Calculated properties

HSE predicts that Fe3CrO6 [Cm] has a theoretical band gap of 3.21 eV.

r²SCAN+U predicts that orthorhombic Y2Mn2O5 [#58] has a theoretical band gap of 1.92 eV.

r²SCAN gives rhombohedral Hf3MoN6 [#146] a theoretical band gap of 1.43 eV.

r²SCAN predicts that cubic Ti6CuGa [#200] has a theoretical band gap of 0.00 eV.

r²SCAN gives triclinic NbOF [#2] a theoretical band gap of 0.20 eV.

HSE gives YInSe2 [R-3m] a theoretical band gap of 1.17 eV.

r²SCAN predicts that orthorhombic Hf6Ge [#45] has a theoretical band gap of 0.00 eV.

HSE gives Ti2ReO6 [P21/c] a theoretical band gap of 1.66 eV.

HSE predicts that trigonal RbAl(SeO4)2 [#147] has a theoretical band gap of 5.86 eV.

HSE gives tetragonal KFeTe2 [#122] a theoretical band gap of 1.29 eV.

r²SCAN+U+rVV10 gives tetragonal NaNi3O6 [#141] a theoretical band gap of 0.59 eV.

r²SCAN predicts that hexagonal K5CdP2I [#194] has a theoretical band gap of 1.25 eV.

r²SCAN gives tetragonal calcium difluoride [#141] a theoretical band gap of 7.53 eV. Experiment gives CaF2 (Fm-3m) a band gap of 12.5 eV.

HSE gives monoclinic NiSiSb [#14] a theoretical band gap of 0.00 eV.

HSE gives Li3MnBiTe [R-3m] a theoretical band gap of 1.38 eV.

HSE predicts that trigonal K3TlSc2S6 [#164] has a theoretical band gap of 2.14 eV.